Simulation summary

r²SCAN gives La2Ni2Ge in C2/c a field gradient Vzz (La) of 10.3 ×10²¹ V/m², a field gradient's asymmetry (La) of 0.70, a quadrupole coupling size (La) of 51.5 MHz, a highest NQR line (La) of 10.5 MHz, a field gradient Vzz (Ni) of 9.19 ×10²¹ V/m² and a field gradient's asymmetry (Ni) of 0.32.